* TiO2-II (space group Pbcn), -2.4% biaxial strain in the (010) plane: PBEsol first-shell Ti bond distance (max.) 2.091 Å, εzz (z normal to the (010) plane) 2.615 %